Relaxed structures from a DFT study of interstitial H in amorphous In2O3 (in cells of 150 atoms)

They can include metastable forms and reference structures, such as a clean host or a free molecule. Learned potentials proposed many of the starting structures, and made any amorphous part.

A periodic cell (HIn60O90, charge -1), relaxed in r2SCAN:
151
Lattice="12.4864 0 0 0 12.4864 0 0 0 12.4864" pbc="T T T"
O 1.17 1.842 0.033
O 1.808 10.827 0.09
O 7.225 1.152 0.222
In 8.333 3.106 0.235
In 11.278 4.852 0.201
O 6.242 3.931 0.326
O 9.079 5.14 0.373
O 4.622 0.001 0.506
In 2.522 0.344 0.559
O 3.358 4.65 0.745
In 2.696 6.598 0.906
O 11.134 6.908 0.903
O 6.725 7.189 0.909
In 11.737 1.674 0.962
In 5.134 2.17 1.105
O 9.683 12.257 1.087
In 8.914 7.096 1.21
O 1.306 8.095 1.164
O 12.244 3.708 1.654
O 3.908 9.852 1.666
In 10.71 10.481 1.676
In 6.003 5.417 1.876
In 5.623 8.72 1.868
O 9.176 9.024 1.941
O 6.829 11.094 2.044
O 3.074 1.906 2.068
In 7.936 0.629 2.231
O 8.526 2.748 2.239
O 4.409 6.875 2.234
In 1.842 9.922 2.26
In 2.937 3.925 2.646
O 2.467 11.921 2.591
O 12.166 0.674 2.661
In 12.441 7.327 2.691
O 12.265 9.553 2.704
In 4.715 11.729 2.654
O 5.854 1.119 2.844
O 5.057 3.796 2.823
O 1.758 5.814 2.9
O 7.813 5.801 2.971
O 10.846 5.85 3.336
In 1.571 1.051 3.618
In 8.35 9.995 3.579
In 12.299 4.32 3.707
O 6.631 8.621 3.718
O 10.272 11.129 3.725
In 9.015 4.148 3.763
O 2.434 8.627 3.836
O 1.604 3.205 4.066
In 3.41 6.846 4.144
O 8.592 0.741 4.168
In 10.676 0.756 4.277
In 5.988 2.582 4.356
O 10.715 3.029 4.418
O 4.591 11.021 4.607
In 7.174 6.741 4.824
O 12.423 7.772 4.788
In 11.579 9.817 4.817
O 5.213 6.152 4.932
O 9.693 8.689 4.987
O 0.835 10.911 5.141
O 7.688 3.374 5.191
O 0.008 1.207 5.279
In 10.61 6.72 5.319
O 2.792 1.015 5.447
O 7.683 10.802 5.376
In 5.873 9.613 5.538
O 8.857 5.67 5.594
O 4.655 3.423 5.681
In 2.344 9.514 5.677
O 12.088 5.038 5.754
O 2.602 5.674 5.783
In 2.599 3.191 5.947
O 5.984 1.06 5.953
In 8.014 0.593 6.195
O 4.168 8.495 6.151
In 4.434 12.25 6.34
O 7.233 8.155 6.428
In 1.158 0.007 6.479
O 10.114 1.003 6.517
In 11.502 2.845 6.511
In 0.863 6.581 6.569
In 8.931 9.695 6.737
In 4.468 5.674 6.89
O 10.979 10.422 6.999
O 2.837 11.054 7.014
O 0.99 2.994 7.224
In 8.27 4.284 7.154
O 11.29 7.34 7.269
O 1.404 8.502 7.278
In 5.313 2.578 7.538
O 6.467 5.416 7.481
O 5.586 10.61 7.507
O 7.495 2.345 7.755
O 8.355 11.706 7.843
O 3.587 3.906 7.853
O 10.321 3.876 7.948
H 1.266 0.504 8.161
O 4.086 0.838 8.228
In 4.343 8.956 8.234
In 7.27 7.224 8.321
In 12.148 9.13 8.281
In 10.393 12.266 8.286
O 3.851 6.959 8.518
O 0.855 5.949 8.702
O 8.863 5.96 8.733
O 8.585 9.024 8.685
In 1.764 4.064 8.82
In 11.057 6.018 8.835
O 11.642 1.405 8.936
In 2.59 11.524 8.989
In 7.013 10.659 9.145
O 0.66 10.787 9.191
O 6.117 8.612 9.437
O 5.596 2.774 9.678
In 7.412 1.7 9.766
In 10.428 2.911 9.934
O 3.781 10.134 9.894
O 10.626 10.896 9.932
O 9.301 0.969 9.963
O 11.34 7.948 9.969
In 2.463 6.849 10.057
In 4.404 1.109 10.315
O 6.179 12.421 10.263
In 0.555 1.215 10.441
O 0.638 3.28 10.353
O 3.066 4.833 10.448
O 6.403 5.857 10.549
O 2.453 0.318 10.642
O 8.335 3.422 10.602
O 10.723 4.992 10.611
In 9.605 9.123 10.562
In 8.525 5.547 10.789
O 1.506 8.566 10.842
In 5.049 4.326 11.018
O 8.128 10.738 11.14
In 0.182 10.642 11.18
In 6.168 7.752 11.386
O 8.52 7.605 11.48
In 9.751 12.148 11.481
O 3.872 7.441 11.746
O 11.866 0.057 11.801
O 3.964 2.506 11.803
In 12.398 7.706 11.917
In 3.413 9.544 11.888
In 1.931 3.768 11.984
O 0.899 5.742 12.098
O 10.489 2.685 12.153
O 5.627 9.599 12.237
O 11.213 9.607 12.265
In 6.506 11.542 12.326

A periodic cell (HIn60O90, charge -1), relaxed in HSE06:
151
Lattice="12.4864 0 0 0 12.4864 0 0 0 12.4864" pbc="T T T"
O 1.196 1.832 0.029
O 1.824 10.825 0.07
O 7.232 1.141 0.235
In 8.333 3.103 0.243
In 11.277 4.856 0.192
O 6.234 3.91 0.342
O 9.076 5.146 0.361
O 4.62 12.477 0.54
In 2.533 0.33 0.567
O 3.348 4.634 0.734
In 2.698 6.58 0.9
O 11.133 6.907 0.878
O 6.739 7.189 0.916
In 11.763 1.7 0.95
In 5.132 2.154 1.1
O 9.661 12.205 1.081
In 8.921 7.11 1.163
O 1.318 8.076 1.187
O 12.216 3.715 1.653
O 3.915 9.844 1.68
In 10.704 10.46 1.681
In 6.011 5.406 1.871
In 5.613 8.697 1.874
O 9.189 9.001 1.961
O 6.832 11.109 2.041
O 3.071 1.902 2.07
In 7.934 0.618 2.234
O 8.533 2.737 2.233
O 4.42 6.856 2.226
In 1.862 9.903 2.287
In 2.942 3.918 2.635
O 2.459 11.913 2.588
O 12.163 0.714 2.654
In 12.435 7.325 2.685
O 12.281 9.554 2.694
In 4.728 11.723 2.662
O 5.855 1.127 2.84
O 5.049 3.801 2.823
O 1.799 5.809 2.887
O 7.789 5.77 2.992
O 10.894 5.873 3.329
In 1.574 1.061 3.602
In 8.365 9.971 3.586
In 12.281 4.303 3.704
O 6.629 8.628 3.716
O 10.291 11.117 3.724
In 8.979 4.118 3.771
O 2.476 8.643 3.876
O 1.604 3.217 4.055
In 3.393 6.828 4.121
O 8.618 0.734 4.161
In 10.687 0.753 4.269
In 5.967 2.575 4.351
O 10.695 3.042 4.423
O 4.63 11.058 4.621
In 7.156 6.737 4.824
O 12.425 7.77 4.779
In 11.597 9.808 4.809
O 5.189 6.195 4.956
O 9.721 8.694 5
O 7.659 3.37 5.192
O 0.842 10.882 5.176
O 0.005 1.207 5.261
In 10.614 6.713 5.305
O 2.779 1.014 5.431
O 7.703 10.791 5.364
In 5.888 9.636 5.544
O 8.854 5.672 5.578
O 4.634 3.399 5.665
O 12.088 5.031 5.742
In 2.357 9.506 5.723
O 2.598 5.713 5.787
O 6.007 1.06 5.944
In 2.589 3.186 5.938
In 8.029 0.619 6.185
O 4.197 8.554 6.204
O 7.253 8.167 6.408
In 4.444 12.27 6.356
In 1.166 0.016 6.453
O 10.122 1.013 6.527
In 11.494 2.854 6.504
In 0.85 6.574 6.562
In 8.947 9.716 6.724
In 4.456 5.718 6.901
O 10.977 10.422 7.025
O 2.85 11.078 7.034
In 8.26 4.303 7.146
O 0.986 2.991 7.214
O 11.283 7.305 7.266
O 1.37 8.493 7.269
In 5.314 2.61 7.518
O 6.473 5.462 7.464
O 5.622 10.632 7.53
O 7.479 2.383 7.761
O 3.58 3.947 7.82
O 8.364 11.729 7.824
O 10.302 3.869 7.941
H 1.148 0.409 8.153
O 4.104 0.915 8.172
In 7.31 7.256 8.294
In 4.41 8.973 8.263
In 12.124 9.1 8.269
In 10.384 12.275 8.299
O 3.863 6.991 8.524
O 0.858 5.942 8.695
O 8.86 5.968 8.747
O 8.604 9.051 8.667
In 1.772 4.072 8.798
In 11.055 6.01 8.844
O 11.613 1.404 8.988
In 2.515 11.434 9.006
In 7.044 10.693 9.144
O 0.622 10.704 9.249
O 6.164 8.608 9.446
O 5.581 2.798 9.664
In 7.385 1.723 9.76
In 10.388 2.905 9.932
O 3.768 10.111 9.902
O 9.258 0.977 9.973
In 2.488 6.842 10.049
O 11.333 7.95 9.967
O 10.592 10.928 9.966
In 4.378 1.122 10.249
O 0.705 3.263 10.338
O 6.157 12.45 10.262
O 3.085 4.838 10.441
In 0.552 1.222 10.454
O 2.442 0.313 10.571
O 8.32 3.423 10.62
O 10.719 4.97 10.601
O 6.4 5.847 10.606
In 9.605 9.136 10.551
In 8.514 5.545 10.787
O 1.531 8.509 10.867
In 5.053 4.313 11.032
O 8.1 10.751 11.124
In 0.15 10.663 11.225
In 6.172 7.754 11.393
O 8.529 7.614 11.467
In 9.723 12.172 11.491
O 11.857 0.074 11.811
O 3.979 2.476 11.788
O 3.886 7.435 11.766
In 12.411 7.695 11.913
In 3.41 9.52 11.896
In 1.95 3.764 11.962
O 0.884 5.716 12.113
O 10.487 2.68 12.151
O 5.621 9.592 12.248
O 11.218 9.589 12.274
In 6.49 11.544 12.327

A periodic cell (HIn60O90, charge -1), relaxed in r2SCAN:
151
Lattice="12.4864 0 0 0 12.4864 0 0 0 12.4864" pbc="T T T"
O 7.614 0.989 0.003
O 1.744 10.837 0.065
In 8.312 3.124 0.249
O 6.213 3.891 0.329
In 11.282 4.853 0.259
O 9.057 5.157 0.398
O 4.646 0.077 0.528
In 2.521 0.333 0.499
O 3.371 4.644 0.768
In 2.671 6.598 0.83
In 11.747 1.66 0.937
O 11.125 6.919 0.92
O 6.714 7.192 0.931
In 4.961 2.273 1.14
O 9.787 12.271 1.142
In 8.901 7.107 1.236
O 1.307 8.102 1.203
O 12.239 3.663 1.684
O 3.885 9.887 1.651
In 10.688 10.462 1.716
In 5.967 5.434 1.877
In 5.571 8.712 1.859
O 9.141 9.032 1.968
O 6.842 11.165 2.05
O 3 1.978 2.054
In 7.962 0.631 2.215
O 4.357 6.89 2.226
O 8.392 2.767 2.257
In 1.825 9.953 2.26
O 12.184 0.651 2.638
O 2.481 11.959 2.553
In 2.894 4.003 2.694
In 12.425 7.335 2.675
O 12.259 9.566 2.724
In 4.72 11.768 2.663
O 5.87 1.179 2.759
O 5.021 3.836 2.844
O 1.704 5.842 2.905
O 7.776 5.825 2.983
O 10.791 5.82 3.331
In 1.566 1.071 3.602
In 8.32 10.025 3.585
In 8.992 4.18 3.749
In 12.286 4.32 3.692
O 6.578 8.681 3.715
O 10.261 11.126 3.769
O 2.412 8.72 3.881
O 1.601 3.234 4.107
In 3.353 6.921 4.118
O 8.618 0.762 4.182
In 10.696 0.756 4.245
In 6.021 2.587 4.331
O 10.676 3.043 4.387
O 4.529 11.112 4.644
In 7.159 6.811 4.815
O 12.38 7.755 4.766
In 11.582 9.821 4.839
O 5.182 6.275 4.916
O 9.655 8.685 4.985
O 12.479 1.29 5.226
O 7.699 3.396 5.199
O 0.788 11.003 5.16
In 10.577 6.724 5.292
O 2.756 1.041 5.446
O 7.658 10.821 5.377
In 5.836 9.694 5.542
O 4.669 3.46 5.637
O 8.818 5.718 5.601
O 12.105 5.011 5.744
O 2.594 5.726 5.74
In 2.334 9.669 5.705
O 6.023 1.08 5.914
In 2.619 3.17 5.968
In 8.056 0.644 6.227
O 4.125 8.643 6.195
In 11.503 2.929 6.444
In 4.41 12.342 6.408
In 1.089 0.15 6.524
In 0.863 6.608 6.522
O 7.165 8.187 6.458
O 10.196 1.037 6.616
In 8.89 9.687 6.731
In 4.465 5.73 6.831
O 10.956 10.351 7.005
O 2.707 11.249 7.121
In 8.29 4.32 7.153
O 11.268 7.274 7.247
O 1.349 8.544 7.198
O 0.995 2.837 7.279
In 5.392 2.715 7.499
O 6.445 5.384 7.477
O 5.569 10.706 7.525
O 7.542 2.367 7.75
O 3.575 4.004 7.794
O 8.407 11.693 7.819
O 10.347 3.928 7.934
O 4.081 1.109 8.093
In 7.238 7.213 8.34
In 4.38 9.033 8.264
In 12.061 9.006 8.255
In 10.5 12.186 8.264
O 0.322 0.093 8.462
O 3.945 7.005 8.472
O 0.877 5.959 8.654
O 8.846 5.959 8.742
O 8.604 9.015 8.692
In 1.783 4.082 8.787
In 11.055 5.976 8.831
In 7.041 10.692 9.132
In 2.239 11.312 9.102
H 11.538 1.919 9.201
O 6.137 8.659 9.45
O 0.684 10.129 9.543
O 5.629 2.806 9.659
O 9.383 1.009 9.826
In 7.429 1.697 9.759
O 3.733 10.145 9.916
In 10.359 3.005 10.008
In 2.592 6.81 9.996
O 11.289 7.88 10
O 10.582 10.967 10.015
In 4.344 1.131 10.162
O 6.143 12.457 10.21
In 0.523 1.276 10.299
O 0.727 3.309 10.341
O 3.107 4.83 10.443
O 6.43 5.884 10.533
O 2.427 0.314 10.55
O 8.309 3.447 10.612
In 9.597 9.154 10.588
O 10.714 5.031 10.653
In 8.536 5.594 10.813
In 5.087 4.333 10.991
O 1.687 8.283 11.041
O 8.09 10.759 11.121
In 12.454 10.784 11.301
In 6.189 7.781 11.401
O 8.506 7.64 11.512
In 9.554 12.311 11.53
O 11.748 0.229 11.681
O 3.937 2.491 11.737
O 4.024 7.39 11.783
In 12.397 7.68 11.897
In 3.374 9.481 11.89
In 1.968 3.736 11.992
O 10.446 2.735 12.214
O 0.853 5.655 12.198
O 11.159 9.549 12.314
O 5.616 9.624 12.257
In 6.456 11.565 12.295
O 1.164 1.811 12.467

A periodic cell (HIn60O90, charge -1), relaxed in HSE06:
151
Lattice="12.4864 0 0 0 12.4864 0 0 0 12.4864" pbc="T T T"
O 7.626 0.979 0.029
O 1.758 10.836 0.051
In 11.28 4.859 0.25
In 8.319 3.119 0.254
O 6.212 3.872 0.349
O 9.055 5.164 0.387
O 4.644 0.07 0.547
In 2.526 0.318 0.517
O 3.348 4.63 0.766
In 2.667 6.582 0.836
In 11.779 1.684 0.916
O 11.129 6.918 0.906
O 6.714 7.188 0.933
In 4.957 2.267 1.149
O 9.791 12.227 1.123
In 8.896 7.117 1.196
O 1.317 8.086 1.218
O 12.219 3.68 1.683
O 3.894 9.883 1.665
In 10.687 10.436 1.711
In 5.973 5.42 1.873
In 5.553 8.683 1.863
O 9.151 9.009 1.98
O 6.856 11.186 2.047
O 3.006 1.966 2.067
In 7.97 0.63 2.217
O 8.43 2.757 2.249
O 4.363 6.867 2.228
In 1.843 9.932 2.281
O 12.182 0.707 2.634
O 2.471 11.949 2.558
In 2.887 3.989 2.686
In 12.419 7.325 2.671
O 12.271 9.563 2.712
In 4.736 11.765 2.661
O 5.876 1.19 2.761
O 5.005 3.84 2.847
O 1.73 5.837 2.901
O 7.752 5.802 2.997
O 10.819 5.83 3.331
In 1.566 1.07 3.604
In 8.327 10.006 3.584
In 12.266 4.302 3.696
O 6.573 8.683 3.708
In 8.971 4.164 3.754
O 10.273 11.116 3.756
O 2.448 8.725 3.908
O 1.595 3.234 4.102
In 3.338 6.9 4.109
O 8.639 0.754 4.18
In 10.704 0.758 4.23
In 5.998 2.581 4.335
O 10.662 3.051 4.404
O 4.577 11.145 4.643
In 7.136 6.803 4.814
O 12.377 7.752 4.754
In 11.582 9.808 4.825
O 5.159 6.303 4.948
O 9.677 8.69 4.993
O 12.467 1.268 5.23
O 7.671 3.402 5.189
O 0.783 10.962 5.19
In 10.578 6.719 5.285
O 7.673 10.805 5.363
O 2.73 1.03 5.455
In 5.847 9.708 5.542
O 4.647 3.428 5.636
O 8.811 5.725 5.589
O 12.095 5.012 5.733
In 2.324 9.64 5.743
O 2.589 5.755 5.754
O 6.033 1.075 5.917
In 2.606 3.155 5.964
In 8.066 0.667 6.221
O 4.141 8.698 6.233
O 7.182 8.199 6.435
In 4.411 12.343 6.409
In 1.071 0.119 6.516
In 11.487 2.928 6.453
In 0.845 6.593 6.525
O 10.188 1.052 6.636
In 8.902 9.704 6.718
In 4.451 5.75 6.854
O 10.953 10.348 7.022
In 8.272 4.339 7.142
O 2.702 11.255 7.129
O 11.261 7.257 7.247
O 1.319 8.524 7.199
O 0.981 2.881 7.261
In 5.381 2.709 7.491
O 6.45 5.434 7.467
O 5.591 10.715 7.543
O 7.524 2.398 7.746
O 3.572 4.011 7.779
O 8.409 11.711 7.803
O 10.318 3.939 7.925
O 4.104 1.109 8.085
In 7.271 7.249 8.311
In 4.419 9.039 8.284
In 12.054 8.997 8.254
In 10.494 12.185 8.267
O 0.297 0.111 8.445
O 3.928 7.027 8.479
O 0.87 5.954 8.656
O 8.61 9.042 8.676
In 1.788 4.098 8.771
O 8.834 5.974 8.759
In 11.038 5.976 8.832
In 7.061 10.715 9.128
In 2.236 11.288 9.104
H 11.537 1.956 9.206
O 6.165 8.648 9.453
O 0.654 10.152 9.538
O 5.625 2.81 9.649
In 7.425 1.713 9.743
O 9.368 1.014 9.837
O 3.715 10.117 9.917
In 10.342 3.006 10.012
In 2.593 6.809 10.002
O 11.281 7.885 9.995
O 10.563 10.981 10.031
In 4.349 1.135 10.151
O 6.149 12.479 10.218
In 0.535 1.264 10.282
O 0.792 3.275 10.321
O 3.125 4.841 10.44
O 2.437 0.311 10.512
O 8.304 3.443 10.627
O 10.706 5.023 10.643
O 6.419 5.87 10.594
In 9.594 9.159 10.574
In 8.519 5.592 10.814
In 5.094 4.314 11.001
O 1.676 8.274 11.034
O 8.078 10.766 11.107
In 12.45 10.792 11.307
In 6.18 7.78 11.405
O 8.508 7.647 11.502
In 9.551 12.313 11.53
O 11.766 0.24 11.667
O 3.961 2.483 11.736
O 4.01 7.406 11.805
In 12.4 7.676 11.893
In 3.368 9.475 11.894
In 1.986 3.731 11.969
O 10.455 2.742 12.213
O 0.849 5.646 12.189
O 11.175 9.544 12.308
O 5.614 9.622 12.267
In 6.461 11.562 12.304
O 1.196 1.806 12.469

A periodic cell (HIn60O90, charge -1), relaxed in r2SCAN:
151
Lattice="12.4864 0 0 0 12.4864 0 0 0 12.4864" pbc="T T T"
O 1.712 10.752 0.21
In 8.274 3.127 0.272
In 11.225 4.896 0.284
O 6.193 3.853 0.356
O 9.021 5.153 0.43
In 2.58 0.264 0.51
O 4.727 0.005 0.577
O 3.283 4.597 0.72
In 11.824 1.642 0.887
In 2.659 6.559 0.872
O 11.098 6.964 0.888
O 6.692 7.136 0.908
In 4.968 2.216 1.173
In 8.879 7.139 1.167
O 1.303 8.077 1.152
O 9.843 12.334 1.222
O 12.35 3.69 1.571
O 3.915 9.834 1.669
In 10.714 10.467 1.666
In 5.981 5.377 1.886
In 5.576 8.647 1.858
O 9.131 9.057 1.881
O 6.903 11.159 2.045
O 2.976 1.92 2.053
In 7.97 0.625 2.245
O 4.351 6.83 2.236
O 8.287 2.773 2.284
In 1.841 9.936 2.297
O 12.261 0.65 2.592
In 2.87 3.952 2.649
O 2.545 11.924 2.597
In 12.421 7.342 2.676
O 12.261 9.534 2.703
In 4.763 11.726 2.685
O 5.879 1.149 2.793
O 4.984 3.804 2.854
O 1.688 5.83 2.897
O 7.753 5.777 3.016
O 10.857 5.848 3.282
In 8.327 9.997 3.541
In 1.606 1.017 3.65
In 12.316 4.336 3.654
O 6.578 8.642 3.698
O 10.28 11.096 3.719
In 8.965 4.131 3.777
O 2.403 8.725 3.936
O 1.6 3.224 4.095
In 3.331 6.911 4.137
O 8.675 0.739 4.172
In 10.74 0.717 4.182
O 10.711 3.041 4.289
In 5.999 2.574 4.353
O 4.51 11.077 4.671
In 7.146 6.768 4.824
O 12.398 7.772 4.804
In 11.6 9.823 4.805
O 9.63 8.639 4.913
O 5.152 6.292 4.962
O -0.001 1.228 5.201
O 0.823 11.013 5.175
O 7.733 3.291 5.252
In 10.575 6.714 5.269
O 7.632 10.796 5.32
O 2.763 1.046 5.523
In 5.822 9.654 5.52
O 8.832 5.656 5.593
O 4.684 3.479 5.661
O 12.057 5.038 5.723
O 2.541 5.79 5.776
In 2.305 9.678 5.794
O 6.024 1.058 5.885
In 2.617 3.234 5.955
In 8.067 0.772 6.198
O 4.085 8.633 6.233
In 11.476 2.933 6.38
O 7.174 8.177 6.425
In 4.42 12.294 6.432
In 1.086 0.16 6.592
O 10.179 1.117 6.569
In 0.811 6.65 6.583
In 8.875 9.708 6.643
O 10.917 10.384 6.828
In 4.432 5.745 6.882
O 0.937 2.884 7.162
In 8.302 4.31 7.195
O 11.209 7.277 7.261
O 2.646 11.261 7.291
O 1.238 8.648 7.383
In 5.379 2.744 7.54
O 6.456 5.417 7.466
O 5.599 10.645 7.515
O 7.541 2.383 7.776
O 3.525 4.043 7.79
O 8.41 11.763 7.791
O 10.408 3.861 8.021
O 4.278 1.029 8.087
In 10.487 12.201 8.179
In 7.31 7.238 8.297
In 4.441 8.971 8.284
In 11.851 9.074 8.273
O 0.09 0.226 8.44
O 3.878 6.984 8.535
H 2.886 1.718 8.57
O 8.637 9.054 8.636
O 0.818 5.901 8.674
O 8.836 5.913 8.74
In 1.646 3.967 8.819
In 11.048 5.956 8.861
In 7.084 10.703 9.089
In 2.024 10.864 9.252
O 2.451 2.092 9.382
O 6.203 8.621 9.451
O 10.965 10.585 9.592
O 5.638 2.747 9.701
O 9.601 1.06 9.778
In 7.487 1.68 9.754
O 3.761 9.996 9.932
In 2.458 6.804 10.015
O 11.263 7.836 10.003
In 10.484 3.037 10.082
In 4.329 1.034 10.219
O 0.148 3.15 10.247
O 6.239 12.41 10.219
In 0.782 1.121 10.273
O 2.935 4.775 10.465
O 8.348 3.401 10.629
O 6.331 5.789 10.613
In 9.611 9.163 10.588
O 10.628 5.094 10.721
In 8.457 5.552 10.814
O 1.499 8.504 10.775
O 2.617 12.393 10.768
In 4.963 4.227 11.027
O 8.319 10.863 11.082
In 0.083 10.726 11.166
In 6.11 7.717 11.376
O 8.46 7.63 11.458
In 9.582 0.046 11.643
O 11.749 0.158 11.589
O 3.971 2.417 11.81
O 3.863 7.428 11.765
In 12.383 7.713 11.885
In 3.375 9.527 11.942
In 1.791 3.748 11.973
O 0.82 5.701 12.1
O 11.166 9.631 12.232
O 10.38 2.638 12.277
O 5.672 9.588 12.251
In 6.536 11.52 12.29
O 1.218 1.77 12.354
O 7.676 0.97 12.464

A periodic cell (HIn60O90, charge -1), relaxed in HSE06:
151
Lattice="12.4864 0 0 0 12.4864 0 0 0 12.4864" pbc="T T T"
O 1.746 10.74 0.205
In 8.282 3.125 0.283
In 11.205 4.92 0.287
O 6.199 3.832 0.385
O 9.009 5.173 0.428
In 2.592 0.256 0.507
O 4.735 12.471 0.601
O 3.235 4.575 0.699
In 11.839 1.662 0.867
In 2.666 6.545 0.873
O 11.091 6.986 0.854
O 6.722 7.126 0.92
In 8.9 7.197 1.054
In 4.975 2.194 1.189
O 1.314 8.052 1.171
O 9.859 12.313 1.209
O 12.312 3.705 1.566
O 3.936 9.816 1.685
In 10.728 10.46 1.656
In 5.991 5.354 1.889
In 5.568 8.604 1.864
O 9.15 9.059 1.869
O 6.928 11.173 2.041
O 2.98 1.898 2.055
O 4.363 6.794 2.23
In 7.986 0.609 2.258
O 8.338 2.737 2.275
In 1.867 9.922 2.302
O 12.261 0.703 2.586
In 2.859 3.928 2.625
O 2.542 11.913 2.599
In 12.434 7.352 2.682
O 12.28 9.539 2.689
In 4.777 11.711 2.682
O 5.89 1.146 2.804
O 4.96 3.789 2.852
O 1.723 5.817 2.893
O 7.677 5.671 3.099
O 10.934 5.894 3.268
In 8.334 9.958 3.529
In 1.609 1.009 3.65
In 12.302 4.327 3.653
O 6.576 8.617 3.689
O 10.296 11.086 3.703
In 8.914 4.064 3.813
O 2.431 8.723 3.954
O 1.594 3.222 4.082
In 3.305 6.883 4.123
O 8.707 0.731 4.182
In 10.756 0.711 4.163
O 10.7 3.058 4.305
In 5.952 2.552 4.364
O 4.558 11.106 4.67
O 12.4 7.781 4.81
In 11.6 9.816 4.794
In 7.109 6.729 4.85
O 9.653 8.637 4.91
O 5.108 6.319 4.995
O 12.479 1.201 5.201
O 0.824 10.976 5.201
O 7.703 3.226 5.279
In 10.573 6.708 5.253
O 7.632 10.757 5.282
O 2.741 1.037 5.534
In 5.827 9.652 5.511
O 8.839 5.626 5.585
O 4.659 3.456 5.665
O 12.042 5.04 5.712
O 2.523 5.815 5.793
In 2.286 9.641 5.828
O 6.022 1.061 5.918
In 2.601 3.226 5.947
In 8.084 0.888 6.198
O 4.095 8.689 6.274
In 11.466 2.945 6.39
O 7.193 8.178 6.397
In 4.419 12.281 6.442
In 1.074 0.126 6.587
O 10.179 1.173 6.601
In 0.785 6.638 6.587
In 8.88 9.739 6.61
O 10.911 10.392 6.813
In 4.411 5.762 6.902
O 0.925 2.929 7.141
In 8.29 4.344 7.219
O 11.19 7.259 7.26
O 2.637 11.253 7.308
O 6.465 5.482 7.431
O 1.202 8.627 7.386
In 5.356 2.727 7.536
O 5.624 10.651 7.529
O 7.525 2.436 7.798
O 3.519 4.048 7.777
O 8.415 11.809 7.752
O 10.396 3.882 8.037
O 4.271 1.02 8.092
In 11.827 9.074 8.248
In 10.479 12.222 8.172
In 7.336 7.284 8.27
In 4.473 8.986 8.307
O 0.068 0.271 8.419
O 3.876 7.005 8.54
H 2.882 1.708 8.574
O 8.632 9.103 8.605
O 0.81 5.888 8.676
In 1.645 3.965 8.808
O 8.816 5.935 8.755
In 11.039 5.962 8.873
In 7.113 10.747 9.066
In 2.046 10.877 9.28
O 2.441 2.095 9.369
O 6.226 8.61 9.458
O 10.959 10.59 9.559
O 5.627 2.761 9.687
O 9.586 1.075 9.789
In 7.48 1.704 9.757
O 3.759 9.979 9.948
In 2.464 6.79 10.004
O 11.259 7.851 9.991
In 10.48 3.043 10.088
In 4.343 1.041 10.215
O 0.146 3.143 10.242
O 6.257 12.432 10.223
In 0.789 1.12 10.264
O 2.927 4.768 10.466
In 9.616 9.186 10.555
O 8.341 3.401 10.651
O 10.607 5.093 10.721
O 6.312 5.769 10.676
In 8.433 5.542 10.81
O 1.522 8.447 10.796
O 2.641 12.419 10.772
In 4.954 4.203 11.053
In 0.081 10.743 11.138
O 8.328 10.877 11.064
O 8.464 7.643 11.415
In 6.104 7.713 11.379
In 9.581 0.064 11.65
O 11.755 0.17 11.573
O 4.027 2.392 11.817
O 3.879 7.425 11.792
In 12.39 7.723 11.878
In 1.736 3.772 11.95
In 3.379 9.508 11.95
O 0.783 5.694 12.104
O 11.183 9.646 12.212
O 1.233 1.782 12.348
O 10.378 2.634 12.27
O 5.687 9.579 12.264
In 6.548 11.512 12.3
O 7.688 0.957 12.484
